Calculated properties

| Formula | System | Method | Remark | Activation barrier (from the adsorbed state) [eV] | Transition-state energy (relative to the separated reactants) [eV] | Reverse barrier (from the adsorbed products) [eV] | Overall barrier (largest rise from any state to a later one, desorption included) [eV] |
|---|---|---|---|---|---|---|---|
| α-cristobalite SiO<sub>2</sub>(101) with a single-silanol density of 4.9 nm⁻² | reaction O-H* + Al(OiPr)3 → O-Al(OiPr)2* + iPrOH (first ligand exchange), 1.63 nm² cell | rev-vdW-DF2//r2SCAN+rVV10 | r2SCAN+rVV10 missed its lab check on barriers | 0.15 | -1.87 | 0.63 | 0.95 |